B2 FeCo; MEAM (force field); energy relative to the C2/m structure: -2.57 meV/atom
CuS in P6$_3$mc, #186; RPA@r2SCAN; energy relative to the C2/m structure: 20.84 meV/atom
CoGe in P6$_3$/mmc, #194, started as wurtzite; RPA@r2SCAN; energy relative to the C2/m structure: 526.6 meV/atom
C in Cmcm, #63; LDA (remark: doubtful: it includes the strain energy of another functional's geometry); energy relative to the C2/m structure: 85.27 meV/atom
CdI2-type SiS$_2$; HSE06+D3(BJ) (remark: doubtful: it includes the strain energy of another functional's geometry); energy relative to the C2/m structure: -130.8 meV/atom
Fe$_2$S$_3$ in P-31c, #163; BLYP (remark: doubtful: it includes the strain energy of another functional's geometry); energy relative to the C2/m structure: -75.83 meV/atom
fluorite-type SiO$_2$; GGA-PBEsol; energy relative to the C2/m structure: 1011 meV/atom
GaSb2Se in C2/m, started as P-1; HSE (remark: doubtful: it includes the strain energy of another functional's geometry); energy relative to the C2/m structure: 10.60 meV/atom